Task: estimate the r2SCAN+rVV10 result for PbFCl-type NdOCl(001) on a cubic Na2S(111) substrate.
Answer: work of separation 0.252 J/m², shortest distance across 2.73 Å and interface dipole 0.174 eV

Task: estimate the r2SCAN+rVV10 result for P63/mmc NbSe2(0001) on F-43m DyNiSb(110) (remark: this method failed a lab check: work of separation).
Answer: work of separation 1.55 J/m²

Task: estimate the r2SCAN+rVV10 result for bcc Na(110) on a pyrite-type CuS2(110) substrate, fit 3.
Answer: work of separation 2.47 J/m², shortest distance across 2.59 Å and contact potential -2.44 eV

Task: estimate the r2SCAN+rVV10 result for tetragonal HfH2(101) on a chalcopyrite AgAlTe2(110) substrate (remark: this method failed a lab check: work of separation).
Answer: work of separation 1.05 J/m²

Q: What does r2SCAN+rVV10 give for C40 TaGe2(0001) on a hexagonal Ho(0001) substrate?
A: The work of separation is 3.31 J/m², the shortest distance across is 2.69 Å and the contact potential is 1.01 eV.

Q: What does r2SCAN+rVV10 give for body-centered tetragonal In(101) on a rhombohedral MgTiO3(0001) substrate (remark: this method failed a lab check: work of separation)?
A: The work of separation is 0.614 J/m².

Q: What does r2SCAN+rVV10 give for β-W(100) on a δ-NbN(100) substrate?
A: The work of separation is 3.49 J/m², the shortest distance across is 2.08 Å and the contact potential is 2.26 eV.

Task: estimate the r2SCAN+rVV10 result for cubic TaC(100) on a γ-AgI(100) substrate, fit 2 (remark: this method failed a lab check: work of separation).
Answer: work of separation 0.721 J/m²